Simulation summary

compound; space group; system; functional; result
Cu2MgSiSeS3; Cm; -; r2SCAN meta-GGA; highest LO frequency of the IR-active modes 527 1/cm
gallium antimonate; Cmmm; at 300 kelvin; r2SCAN meta-GGA; "phonon thermal conductivity (κ_ph) 33 W/m·K; κ_lat without phonon-isotope scattering 34 W/m·K; κ_L at 100 nm grain size 18 W/m·K; lattice thermal diffusivity α_L 12 mm²/s; C_V 2.77 MJ/(m³ K); heat-capacity-weighted anharmonic phonon linewidth as a percentage of frequency 0.93"